Task: estimate the r²SCAN result for RuScGe (P-62m).
Answer: spin polarization of the current (negative for minority spin) 0.0 %, smallest principal plasma frequency 0.66 eV, max. eigenvalue of the ω_p tensor 4.87 eV, ρλ 27.4 10⁻¹⁶ Ω m², product of bulk resistivity and mean free path along the most favourable axis 9.5 10⁻¹⁶ Ω m² and resistivity–mean free path product along the least favorable axis 507.6 10⁻¹⁶ Ω m²

Task: estimate the r²SCAN result for W2MnB2 (P4/mbm).
Answer: spin polarization of the current (negative for minority spin) 0.0 %, smallest principal plasma frequency 3.66 eV, max. eigenvalue of the ω_p tensor 4.27 eV, ρλ 15.3 10⁻¹⁶ Ω m², product of bulk resistivity and mean free path along the most favourable axis 14.3 10⁻¹⁶ Ω m² and resistivity–mean free path product along the least favorable axis 17.5 10⁻¹⁶ Ω m²

Q: What does GGA-PBE give for GaPdCu2 (F-43m)?
A: The spin polarization of the current (negative for minority spin) is 0.0 %.

Q: What does r2SCAN+rVV10 give for Ir5Ni (P-6m2)?
A: The spin polarization of the current (negative for minority spin) is 0.0 %, the square root of the Fermi-surface average of v_F² is 5.60 10⁵ m/s, the smallest principal plasma frequency is 4.99 eV, the ρλ is 5.6 10⁻¹⁶ Ω m², the product of bulk resistivity and mean free path along the most favourable axis is 4.6 10⁻¹⁶ Ω m² and the resistivity–mean free path product along the least favorable axis is 10.6 10⁻¹⁶ Ω m².

Task: estimate the r2SCAN+rVV10 result for La2C2Cl (C2/c).
Answer: spin polarization of the current (negative for minority spin) 0.0 %, square root of the Fermi-surface average of v_F² 4.93 10⁵ m/s, smallest principal plasma frequency 0.53 eV, ρλ 38.3 10⁻¹⁶ Ω m², product of bulk resistivity and mean free path along the most favourable axis 17.9 10⁻¹⁶ Ω m² and resistivity–mean free path product along the least favorable axis 699.6 10⁻¹⁶ Ω m²

Q: What does r²SCAN give for NiScP (Pnma)?
A: The spin polarization of the current (negative for minority spin) is 0.0 %, the smallest principal plasma frequency is 0.56 eV, the max. eigenvalue of the ω_p tensor is 0.96 eV, the ρλ is 282.6 10⁻¹⁶ Ω m², the product of bulk resistivity and mean free path along the most favourable axis is 176.0 10⁻¹⁶ Ω m² and the resistivity–mean free path product along the least favorable axis is 439.0 10⁻¹⁶ Ω m².

Task: estimate the r²SCAN result for IrAc3 (P-3m1).
Answer: spin polarization of the current (negative for minority spin) 0.0 %

Q: What does r2SCAN+rVV10 give for ZrCoSn (P-62m)?
A: The spin polarization of the current (negative for minority spin) is 0.0 %, the square root of the Fermi-surface average of v_F² is 3.17 10⁵ m/s, the smallest principal plasma frequency is 0.87 eV, the ρλ is 50.9 10⁻¹⁶ Ω m², the product of bulk resistivity and mean free path along the most favourable axis is 20.4 10⁻¹⁶ Ω m² and the resistivity–mean free path product along the least favorable axis is 202.7 10⁻¹⁶ Ω m².

Task: estimate the r2SCAN+rVV10 result for Bi2AgY (P4/nmm).
Answer: spin polarization of the current (negative for minority spin) 0.0 %, square root of the Fermi-surface average of v_F² 8.83 10⁵ m/s, smallest principal plasma frequency 2.93 eV, ρλ 22.1 10⁻¹⁶ Ω m², product of bulk resistivity and mean free path along the most favourable axis 18.1 10⁻¹⁶ Ω m² and resistivity–mean free path product along the least favorable axis 39.7 10⁻¹⁶ Ω m²

Task: estimate the r2SCAN+rVV10 result for Tl5Cs3 (P4/mmm).
Answer: spin polarization of the current (negative for minority spin) 0.0 %, square root of the Fermi-surface average of v_F² 4.79 10⁵ m/s, smallest principal plasma frequency 1.20 eV, ρλ 69.0 10⁻¹⁶ Ω m², product of bulk resistivity and mean free path along the most favourable axis 40.4 10⁻¹⁶ Ω m² and resistivity–mean free path product along the least favorable axis 106.6 10⁻¹⁶ Ω m²

Q: What does GGA-PBEsol give for Ta3ScC4 (Pm-3m)?
A: The spin polarization of the current (negative for minority spin) is 0.0 %.

Q: What does r²SCAN give for Hf2SiAs3 (P-4m2)?
A: The spin polarization of the current (negative for minority spin) is 0.0 %.

Q: What does r²SCAN give for Ni2Po2Br (R-3m)?
A: The spin polarization of the current (negative for minority spin) is 0.0 %.

Q: What does r²SCAN give for tetradymite-type Hf2PTe2?
A: The spin polarization of the current (negative for minority spin) is 0.0 %, the smallest principal plasma frequency is 1.92 eV, the max. eigenvalue of the ω_p tensor is 4.65 eV, the ρλ is 22.5 10⁻¹⁶ Ω m², the product of bulk resistivity and mean free path along the most favourable axis is 16.2 10⁻¹⁶ Ω m² and the resistivity–mean free path product along the least favorable axis is 99.8 10⁻¹⁶ Ω m².

Task: estimate the r²SCAN result for W4LiO8 (P-4).
Answer: spin polarization of the current (negative for minority spin) 0.0 %, smallest principal plasma frequency 2.86 eV, max. eigenvalue of the ω_p tensor 6.04 eV, ρλ 20.2 10⁻¹⁶ Ω m², product of bulk resistivity and mean free path along the most favourable axis 11.5 10⁻¹⁶ Ω m² and resistivity–mean free path product along the least favorable axis 32.6 10⁻¹⁶ Ω m²

Task: estimate the r2SCAN+rVV10 result for Pd4Ca3NaN4 (P4/mmm).
Answer: spin polarization of the current (negative for minority spin) 0.0 %, square root of the Fermi-surface average of v_F² 6.21 10⁵ m/s, smallest principal plasma frequency 1.50 eV, ρλ 11.5 10⁻¹⁶ Ω m², product of bulk resistivity and mean free path along the most favourable axis 4.1 10⁻¹⁶ Ω m² and resistivity–mean free path product along the least favorable axis 126.3 10⁻¹⁶ Ω m²

Task: estimate the r²SCAN result for AlNbTa6 (Pmn21).
Answer: spin polarization of the current (negative for minority spin) 0.0 %, smallest principal plasma frequency 2.24 eV, max. eigenvalue of the ω_p tensor 2.82 eV, ρλ 17.6 10⁻¹⁶ Ω m², product of bulk resistivity and mean free path along the most favourable axis 15.1 10⁻¹⁶ Ω m² and resistivity–mean free path product along the least favorable axis 21.6 10⁻¹⁶ Ω m²

Task: estimate the r²SCAN result for Nb2TaO3 (P4/mmm).
Answer: spin polarization of the current (negative for minority spin) 0.0 %, smallest principal plasma frequency 5.19 eV, max. eigenvalue of the ω_p tensor 5.47 eV, ρλ 11.9 10⁻¹⁶ Ω m², product of bulk resistivity and mean free path along the most favourable axis 11.4 10⁻¹⁶ Ω m² and resistivity–mean free path product along the least favorable axis 12.2 10⁻¹⁶ Ω m²

Q: What does r2SCAN+rVV10 give for AlLuC (Cmcm)?
A: The spin polarization of the current (negative for minority spin) is 0.0 %.

Q: What does r²SCAN give for Mo2Sc2C3 (C2/m)?
A: The spin polarization of the current (negative for minority spin) is 0.0 %, the smallest principal plasma frequency is 2.48 eV, the max. eigenvalue of the ω_p tensor is 4.17 eV, the average ρλ product is 20.3 10⁻¹⁶ Ω m², the product of bulk resistivity and mean free path along the most favourable axis is 14.3 10⁻¹⁶ Ω m² and the resistivity–mean free path product along the least favorable axis is 34.3 10⁻¹⁶ Ω m².

Task: estimate the r²SCAN result for A15 Nb3Pt (Pm-3n).
Answer: spin polarization of the current (negative for minority spin) 0.0 %, smallest principal plasma frequency 2.67 eV, max. eigenvalue of the ω_p tensor 2.67 eV, ρλ 13.9 10⁻¹⁶ Ω m², product of bulk resistivity and mean free path along the most favourable axis 13.9 10⁻¹⁶ Ω m² and resistivity–mean free path product along the least favorable axis 13.9 10⁻¹⁶ Ω m²

Q: What does r2SCAN+D4 give for Ta2Te (P4/nmm)?
A: The spin polarization of the current (negative for minority spin) is 0.0 %, the square root of the Fermi-surface average of v_F² is 2.20 10⁵ m/s, the smallest principal plasma frequency is 1.52 eV, the max. eigenvalue of the ω_p tensor is 2.58 eV, the ρλ is 24.6 10⁻¹⁶ Ω m² and the product of bulk resistivity and mean free path along the most favourable axis is 20.4 10⁻¹⁶ Ω m².

Task: estimate the r²SCAN result for Sc2Fe2Ge2C (C2/m).
Answer: spin polarization of the current (negative for minority spin) 0.0 %, smallest principal plasma frequency 1.86 eV, max. eigenvalue of the ω_p tensor 3.05 eV, ρλ 26.2 10⁻¹⁶ Ω m², product of bulk resistivity and mean free path along the most favourable axis 18.3 10⁻¹⁶ Ω m² and resistivity–mean free path product along the least favorable axis 43.3 10⁻¹⁶ Ω m²

Q: What does r²SCAN give for YbRu2As2 (I4/mmm)?
A: The spin polarization of the current (negative for minority spin) is 0.0 %.